{"compound": "LaNi2Sn2", "space_group": "P4/nmm", "method": "r2SCAN", "EFG Vzz (La) [×10²¹ V/m²]": 3.47, "electric field gradient asymmetry η at the lanthanum nucleus": 0.00, "absolute value of eQV_zz/h at the lanthanum nucleus [MHz]": 17.3, "position of the highest-frequency peak in the lanthanum NQR spectrum [MHz]": 3.70}
{"compound": "CsNi(SCN)3", "space_group": "P2_1/c", "method": "HSE06", "computed electronic band gap [eV]": 3.4}
{"compound": "Cs2ZnSn3Se8", "space_group": "P212121", "method": "r²SCAN+rVV10", "EFG Vzz (Zn) [×10²¹ V/m²]": 1.02, "electric field gradient asymmetry η at the zinc nucleus": 0.15, "absolute value of eQV_zz/h at the zinc nucleus [MHz]": 3.00, "position of the highest-frequency peak in the zinc NQR spectrum [MHz]": 0.897}
{"compound": "ZnSc2F8", "space_group": "C2/m", "method": "r2SCAN", "single-crystal elastic constant C46 [GPa]": 9.7}
{"compound": "CaRuSb2", "space_group": "P4/nmm", "method": "r2SCAN", "CIELAB lightness L*": 78, "CIELAB a* (+ red, − green)": -1, "b*": 4, "CIELAB chroma": 4}
{"compound": "CaAg5Ga7", "space_group": "Imm2", "method": "r2SCAN", "average QTAIM charge of Ca [e]": 1.40, "average QTAIM charge of Ag [e]": -0.32, "average QTAIM charge of Ga [e]": 0.03}
{"compound": "ScCoRuSn", "space_group": "F-43m", "method": "r2SCAN", "E_form [eV/atom]": -0.4}
{"compound": "SrSeBr", "space_group": "Cmce", "method": "r²SCAN+rVV10", "reflectivity at 450 nm [%]": 33, "reflectivity at 550 nm [%]": 36, "reflectivity at 633 nm [%]": 36, "reflectivity at 650 nm [%]": 36}
{"compound": "Pt5InSn", "space_group": "P4/mmm", "method": "r2SCAN", "DOS at EF with SOC [per eV per atom]": 0.42}
{"compound": "FeOCl-type titanium nitride bromide", "method": "r²SCAN+rVV10 shifted to the HSE06 gap", "n(0)": 2.69, "ε∞": 7.22, "refractive index at a wavelength of 589 nm": 2.83, "Δn(λ → ∞)": 0.543, "Δn at 589 nm": 0.578, "photon energy hν at the 1 per micron onset of direct absorption [eV]": 1.60}
{"compound": "Ca4La", "space_group": "R-3m", "method": "r2SCAN", "single-crystal elastic constant C11 [GPa]": 41.1, "single-crystal elastic constant C12 [GPa]": 13.6, "single-crystal elastic constant C13 [GPa]": 3.5, "single-crystal elastic constant C33 [GPa]": 50.0, "single-crystal elastic constant C44 [GPa]": 9.3, "single-crystal elastic constant C14 [GPa]": -7.1}
{"compound": "MgTi", "space_group": "P4/nmm", "method": "r2SCAN", "DOS(EF) [per eV per atom]": 0.51}